Crystal & Symmetry & Case & Functional & Result & experiment \\
\hline
V2MoO8 & Cmm2 & - & DFT (r2SCAN) & softest optical mode frequency at q = 0 (negative if unstable) -134.3 cm-1; average high-frequency dielectric constant 5.645; directionally averaged long-wavelength refractive index 2.376 & - \\
Rb$_{5}$CuSbAs & R3m & - & DFT (PBEsol) & softest optical mode frequency at q = 0 (negative if unstable) 36.80 cm-1 & - \\
ZnNiP & I4/mmm & - & DFT (PBEsol) & softest optical mode frequency at q = 0 (negative if unstable) 113.2 cm-1; ab-plane electron-phonon resistivity at 300 K 9.628 micro-ohm cm; 300 K lattice-scattering resistivity along c 28.70 micro-ohm cm; electron-phonon mass enhancement parameter λ 0.209; conduction-electron mean free path at 300 K 13.43 nm & - \\
LaCu5F8 & I-4m2 & - & DFT (r2SCAN) & softest optical mode frequency at q = 0 (negative if unstable) -47.43 cm-1 & - \\
V2WMo & Fm-3m & at 6 GPa & hybrid DFT (HSE06) & softest optical mode frequency at q = 0 (negative if unstable) 193.4 cm-1 & - \\
Li$_{3}$TaO$_{4}$ (lithium tantalum oxide) & C2/m & (001) in-plane biaxial strain of -3% & DFT (PBEsol) & softest optical mode frequency at q = 0 (negative if unstable) 130.1 cm-1; directionally averaged lattice thermal conductivity κ$_{L}$ at 300 K 10.76 W m-1 K-1; average lattice thermal conductivity of the isotopically pure crystal at 300 K 10.81 W m-1 K-1 & - \\
Hf$_{2}$ZrSe$_{4}$Te$_{2}$ & P3m1 & under an applied pressure of 3 GPa & rVV10 & softest optical mode frequency at q = 0 (negative if unstable) 25.25 cm-1 & - \\
Ni$_{5}$SiAs & P4/mmm & - & HSEsol & softest optical mode frequency at q = 0 (negative if unstable) 148.9 cm-1 & - \\
Hg$_{3}$ZnS$_{3}$Se & P3m1 & lattice fixed to that of Cd$_{3}$ZnS$_{3}$Se & DFT (PBEsol) & softest optical mode frequency at q = 0 (negative if unstable) 14.21 cm-1 & - \\
β-Y$_{2}$Si$_{2}$O$_{7}$ & C2/m & (100) in-plane biaxial strain of +1.5% & DFT (r2SCAN) & softest optical mode frequency at q = 0 (negative if unstable) 113.3 cm-1; average high-frequency dielectric constant 3.046; directionally averaged long-wavelength refractive index 1.745 & unstrained Y2Si2O7 (phase not stated): refractive index 1.731 (at 589 nm, least principal value) \\
Mg$_{4}$Au$_{4}$GaHg$_{3}$ intermetallic & P$\bar{4}$3m & - & DFT (PBEsol) & softest optical mode frequency at q = 0 (negative if unstable) 43.44 cm-1 & - \\
BaSrZn$_{4}$In$_{2}$Ga$_{2}$ & Amm2 & - & DFT (r2SCAN) & softest optical mode frequency at q = 0 (negative if unstable) 17.01 cm-1 & - \\
Au$_{2}$CuSn intermetallic & R3m & - & PET-OMAD-S (machine-learned potential) & softest optical mode frequency at q = 0 (negative if unstable) 77.37 cm-1 & - \\
Ag$_{3}$BiSe$_{4}$ (silver bismuth selenide) & C2/m & - & PET-OMAD-S (machine-learned potential) & softest optical mode frequency at q = 0 (negative if unstable) 28.62 cm-1 & - \\
YAl$_{3}$N$_{4}$ (yttrium aluminum nitride) & R3m & - & r2SCAN+D3(BJ) & softest optical mode frequency at q = 0 (negative if unstable) 44.17 cm-1; average high-frequency dielectric constant 5.268; directionally averaged long-wavelength refractive index 2.295; optical birefringence (extraordinary minus ordinary) -0.133 & - \\
CaRhMnSi$_{2}$ (calcium rhodium manganese silicide) & I$\bar{4}$m2 & - & DFT (PBEsol) & softest optical mode frequency at q = 0 (negative if unstable) 175.9 cm-1 & - \\
RuPSe & P2$_{1}$/c & under an applied pressure of 9 GPa & DFT (r2SCAN) & softest optical mode frequency at q = 0 (negative if unstable) 141.2 cm-1 & - \\
CuIn$_{2}$AsSe$_{2}$ & I$\bar{4}$m2 & (001) in-plane biaxial strain of +1.5% & MACE-MPA-0 (machine-learned potential) & softest optical mode frequency at q = 0 (negative if unstable) 48.85 cm-1 & - \\
A-type Y2O3 & P-3m1 & +1.5% uniaxial strain along [1-100] & DFT (r2SCAN) & softest optical mode frequency at q = 0 (negative if unstable) 140.4 cm-1; directionally averaged lattice thermal conductivity κ$_{L}$ at 300 K 5.829 W m-1 K-1; 300 K lattice thermal conductivity (LTC) transverse to the c axis 5.844 W m-1 K-1; κ$_{ph}$ ∥ c at 300 K 5.798 W m-1 K-1; average lattice thermal conductivity of the isotopically pure crystal at 300 K 5.831 W m-1 K-1 & unstrained Y2O3 (Ia-3): thermal conductivity 14 W/(m K) (293 K); unstrained Y2O3 (bixbyite, Ia-3): thermal conductivity 13.6 W/(m K) (298 K); unstrained Y2O3 (cubic, Ia-3): thermal conductivity 14 W/(m K) (polycrystal, 300 K) \\
MgSc$_{2}$Ni intermetallic & P4/mmm & - & DFT (PBEsol) & softest optical mode frequency at q = 0 (negative if unstable) 135.9 cm-1 & - \\
TiNbSi$_{2}$ (titanium niobium silicide) & Immm & - & MACE-MPA-0 (machine-learned potential) & softest optical mode frequency at q = 0 (negative if unstable) 64.30 cm-1 & - \\
CaRuNiO6 & P312 & on the lattice of BaRuNiO6 & DFT (r2SCAN) & softest optical mode frequency at q = 0 (negative if unstable) -139.8 cm-1 & - \\
BaSI & Immm & - & DFT (PBEsol) & softest optical mode frequency at q = 0 (negative if unstable) 41.46 cm-1; average high-frequency dielectric constant 4.099; directionally averaged lattice thermal conductivity κ$_{L}$ at 300 K 1.812 W m-1 K-1; average lattice thermal conductivity of the isotopically pure crystal at 300 K 1.812 W m-1 K-1; directionally averaged long-wavelength refractive index 2.025 & - \\
PbGe (lead germanide) & P3m1 & - & MACE-MPA-0 (machine-learned potential) & softest optical mode frequency at q = 0 (negative if unstable) 19.21 cm-1 & - \\
MnAu$_{5}$ intermetallic & Cmmm & lattice fixed to that of MnPd$_{5}$ & DFT (r2SCAN) & softest optical mode frequency at q = 0 (negative if unstable) 91.53 cm-1 & - \\
SrPdSi3 & I4mm & - & DFT (r2SCAN) & softest optical mode frequency at q = 0 (negative if unstable) 128.3 cm-1 & - \\
Ga3AlP2Sb2 & Cmm2 & +3% uniaxial strain along [001] & B3LYP & softest optical mode frequency at q = 0 (negative if unstable) 77.97 cm-1 & - \\
FeCo$_{2}$AlC (iron cobalt aluminum carbide) & P4/mmm & (100) in-plane biaxial strain of +1% & MACE-MPA-0 (machine-learned potential) & softest optical mode frequency at q = 0 (negative if unstable) 115.0 cm-1 & - \\
TiNbCN & Pmm2 & - & MACE-MPA-0 (machine-learned potential) & softest optical mode frequency at q = 0 (negative if unstable) 129.9 cm-1 & - \\
InS (indium sulfide) & Pnnm & (100) in-plane biaxial strain of -0.5% & DFT (r2SCAN) & softest optical mode frequency at q = 0 (negative if unstable) 40.56 cm-1; average high-frequency dielectric constant 7.754; directionally averaged long-wavelength refractive index 2.785 & - \\
Cr$_{2}$Mn intermetallic & Cmcm & - & DFT (PBEsol) & softest optical mode frequency at q = 0 (negative if unstable) 129.3 cm-1 & - \\
ordered Ti$_{2}$Ga$_{0.5}$In$_{0.5}$ & P$\bar{6}$m2 & - & PET-MAD-S 1.6 (machine-learned potential) & softest optical mode frequency at q = 0 (negative if unstable) 55.40 cm-1 & - \\